{"compound": "initially bare Ge(100), with buckled dimers (p(2×2)), then modified (added HCl: 3.1 per nm²)", "system": "recoil ejection of Cl from the surface, kick along the outward normal to the Cl atom, which has 1 Cl-Ge bond to the surface and is outermost, 1.28 nm² cell at 0 K, one trajectory after a recoil of 4.051 eV", "method": "r2SCAN molecular dynamics", "F_restoring on Cl at t = 13.11 fs [eV/Å]": 2.24, "F_restoring on Cl at t = 26.3 fs [eV/Å]": 1.88, "F_restoring on Cl at t = 41.7 fs [eV/Å]": 1.40, "F_restoring on Cl at t = 61.5 fs [eV/Å]": 0.75, "F_restoring on Cl at t = 87.9 fs [eV/Å]": 0.34}